formula, symmetry, functional, N(E) within ~0.4 eV of EF [states/eV per atom]
Ti3Co2Ni, "C2/c, monoclinic", vdW-DF, 0.754